DFT results

* Cu5AlP [P4/mmm, tetragonal], As_P center, 1 in 4: r²SCAN-L N(E) within ~0.4 eV of E_F 0.309 states/eV per atom
* CdZn2SeTe2 [I-4m2, tetragonal]: HSEsol theoretical E_g 1.55 eV
* SrZn2Ge2 [P4/nmm, tetragonal], (100) face, 8.7 Å film: HSE12s workfunction 3.81 eV
* ZrS2I2 [C2/m], sheet, 2 layers: TASK ionization potential 6.36 eV
* ScIn2N3 [Immm, orthorhombic], (010) face, 11.6 Å film: HSE average nearest-neighbor distance ⟨d_NN⟩ 2.264 Å, film thickness (nucleus to nucleus) 9.249 Å, shortest nearest-neighbor distance 2.183 Å
* AuAl [P4/nmm, tetragonal], (001) face, 10.5 Å film: vdW-DF-cx (remark: doubtful) N(E) within ~0.2 eV of E_F 0.284 states/eV per atom
* CuAlTiS4 [Imma], neutral S vacancy (next to 1 Al, 1 Cu and 2 Ti), 28-atom cell: GGA-PBEsol N(E) within ~0.4 eV of E_F 0.360 states/eV per atom
* RbLiH2BrCl3 [P1]: HSE (remark: doubtful) hole effective mass (harmonic mean over directions) 2.474 m_e
* Au5In2 [C2/c, monoclinic], (001) face, 11.3 Å film: HISS workfunction 4.43 eV
* KPuCO5 [P63/mmc], neutral K vacancy, 48-atom cell: GGA-PBEsol total spin moment m_s of the cell 17 μ_B, maximum site-projected spin moment 2.227 μ_B
* PdZnIn4 [P4/mmm, tetragonal]: HSE (remark: doubtful: it includes the strain energy of another functional's geometry) formation energy from the elements -0.27 eV/atom
* tetragonal zircon BiVO4 [I41/amd, tetragonal], Zr_Bi center, 1 in 6: HSE (remark: doubtful: it includes the strain energy of another functional's geometry) substitution energy E_sub -4.85 eV
* Al3B5P5As3 [P3m1, trigonal], Hg_Al center (site 2 of 3), 1 in 9: HSE theoretical HOMO-LUMO gap 0.000 eV
* Pt4Ni3PdAu4Ga4 [I4mm, tetragonal]: PET-OMat-S (machine-learned potential) polycrystalline transverse sound velocity 1.646 km/s, Θ_D (elastic) 224.9 K
* MnPt3O8, two-dimensional crystal: GGA-PBEsol conduction band minimum below the vacuum level 6.07 eV
* Cu3Sn [P63/mmc], Pd substituting for Cu, 1 in 18: MACE-MPA-0 (machine-learned potential) substitution energy E_sub -0.83 eV
* Ir3S8 [R-3, rhombohedral], O_S center (3-fold site), 1 in 24: r²SCAN unit-cell edge length a 7.971 Å, lattice parameter c 9.902 Å, mean distance between the dopant and its 3 nearest neighbours 2.213 Å, volume change per atom -1.291 %
* ZrSnTe4 [Cmc21, orthorhombic]: GW (G₀W₀@r²SCAN) theoretical E_g 0.61 eV
* TaW2Mo [Imm2, orthorhombic], (010) face, 11.2 Å film: HSE theoretical E_g 0.00 eV
* LaRu2AlO6 [Pmn21, orthorhombic], (110) face, 8.9 Å film: r²SCAN (remark: doubtful: the gap is so narrow that the bands may be crossed or inverted) theoretical E_g 0.11 eV
* SrCuZn3 [Cmcm, orthorhombic], (100) face, 6.0 Å film: r²SCAN+D3(BJ) E_surf 1.04 J/m2
* MoVTe4 [P-3m1, trigonal]: r²SCAN+rVV10 unit-cell edge length a 3.572 Å, lattice parameter c 28.17 Å
* SnGe2SiO8 [Cmmm, orthorhombic], neutral V_Ge center, 24-atom cell: AM05 total spin moment m_s of the cell 3.933 μ_B, maximum site-projected spin moment 0.473 μ_B
* Mo2W2Cr9 [R3m, rhombohedral]: GGA-PBEsol N(E) within ~0.4 eV of E_F 1.149 states/eV per atom, mixing enthalpy with respect to R-3m W4Cr9 and R-3m Mo4Cr9 -0.073 meV/atom
* BaCuMnSe3 [Cmcm]: HSE (remark: doubtful: it includes the strain energy of another functional's geometry) formation energy from the elements -1.12 eV/atom
* HfZrTa2Nb2 [Cm]: PBEsol+DMFT max. long-lived d moment (PM state) 0.158 μ_B, largest instantaneous d-electron local moment 1.747 μ_B, quasiparticle mass renormalisation 1.050
* SnMoS3Se [C2/m], sheet, 2 layers: rVV10 N(E) within ~0.2 eV of E_F 0.445 states/eV per atom
* Zr2TiSi2 [P4/mbm, tetragonal], Ti-site vanadium, 1 in 6: r²SCAN-L N(E) within ~0.4 eV of E_F 0.820 states/eV per atom
* FePd8 [I4/mmm, tetragonal], neutral V_Pd center (next to 1 Fe and 11 Pd), 27-atom cell: HSEsol maximum site-projected spin moment 3.842 μ_B
* Rb2CdSn [Cmcm, orthorhombic], neutral V_Sn center, 32-atom cell: GGA-PBEsol (remark: doubtful: the moment doesn't fit the electron count, so bands are partly filled on this k-mesh) total spin moment m_s of the cell 0.717 μ_B, maximum site-projected spin moment 0.030 μ_B
* W2MoVS8 [Imm2], As substituting for S (site 3 of 4), 1 in 16: PBEsol+DMFT max. long-lived d moment (PM state) 0.280 μ_B, largest instantaneous d-electron local moment 1.795 μ_B
* La2InGa [Fm-3m], (110) surface, 16.2 Å film: GGA-PBEsol workfunction 2.94 eV